[B3LYP-D4/C-PCM] first transition state in the aqueous cleavage of the Ge-Si bond of GeH(SiH3)2-SiH3 (a cluster model of SiGe) by F⁻ with NH4⁺, 3 further explicit waters, etchant at 1 mol/L, its parts already together, direct path with no adduct; at this point: Ge-F forms, Ge-O forms and Ge-Si breaks: internuclear distance of the scissile Ge–Si bond to the leaving group = 4.019 Å, imaginary frequency magnitude = 75 cm-1
[B3LYP-D4/C-PCM] first TS in the Ge-Si bond-breaking reaction of OH⁻(aq) with the SiGe model cluster Ge(SiH3)(OH)2-SiH3, 6 further explicit waters, etchant at 1 mol/L, associative path; at this point: Ge-O forms and 2 H transfers: internuclear distance of the scissile Ge–Si bond to the leaving group = 2.391 Å, imaginary frequency magnitude = 800 cm-1, length of the partially formed Ge-O bond = 2.779 Å, angle between the forming bond and the leaving-group bond = 74 degrees
[B3LYP-D4/C-PCM] first TS of the aqueous Ge(SiH3)(OH)F-SiH3 + HF reaction (Ge-Si bond breaking, cluster model of SiGe), 3 further explicit waters, etchant at 1 mol/L, associative path; at this point: Ge-F forms and H transfer: internuclear distance of the scissile Ge–Si bond to the leaving group = 2.393 Å, imaginary frequency magnitude = 125 cm-1, length of the partially formed Ge-F bond = 2.298 Å, angle between the forming bond and the leaving-group bond = 79 degrees
[B3LYP-D4/C-PCM] TS2 (aqueous Ge–Si cleavage by OH⁻, Ge(SiH3)(OH)2-SiH3 cluster model of SiGe), 4 further explicit waters, etchant at 1 mol/L, associative path; at this point: Ge-Si breaks: internuclear distance of the scissile Ge–Si bond to the leaving group = 3.325 Å, imaginary frequency magnitude = 53 cm-1
[B3LYP-D4/C-PCM] third transition state in the aqueous oxidation of the Ge-Si bond of Ge(OH)2-Si on an edge of a ten-atom cage cut from silicon and capped with H, as on a (100) face, with Si elsewhere (a cluster model of SiGe) by H2O2, 3 further explicit waters, etchant at 1 mol/L, multistep oxidation; at this point: Ge-O forms, O-O breaks and 2 H transfers: internuclear distance of the scissile Ge–Si bond to the leaving group = 2.864 Å, imaginary frequency magnitude = 360 cm-1, length of the partially formed Ge-O bond = 2.518 Å, angle between the forming bond and the leaving-group bond = 37 degrees
[B3LYP-D4/C-PCM] fourth transition state in the aqueous oxidation of the Ge-Si bond of Ge(SiH3)2(OH)-SiH3 (a cluster model of SiGe) by H2O2, 3 further explicit waters, etchant at 1 mol/L, multistep oxidation; at this point: Ge-O forms and O-O breaks: internuclear distance of the scissile Ge–Si bond to the leaving group = 4.928 Å, imaginary frequency magnitude = 311 cm-1, length of the partially formed Ge-O bond = 2.688 Å, angle between the forming bond and the leaving-group bond = 20 degrees
[B3LYP-D4/C-PCM] the second intermediate in the aqueous oxidation of the Ge-Si bond of Ge(SiH3)(OH)F-SiH3 (a cluster model of SiGe) by HO2⁻, 3 further explicit waters, etchant at 1 mol/L, multistep oxidation; at this point: with the bond broken and nothing in its place: internuclear distance of the scissile Ge–Si bond to the leaving group = 5.424 Å
[B3LYP-D4/C-PCM] transition state in the aqueous cleavage of the Ge-Si bond of GeH2(SiH3)-SiH3 (a cluster model of SiGe) by HF, 4 further explicit waters, etchant at 1 mol/L, direct path with no adduct; at this point: Ge-F forms, Ge-Si breaks and 4 H transfers: internuclear distance of the scissile Ge–Si bond to the leaving group = 3.200 Å, imaginary frequency magnitude = 971 cm-1, length of the partially formed Ge-F bond = 1.880 Å, angle between the forming bond and the leaving-group bond = 170 degrees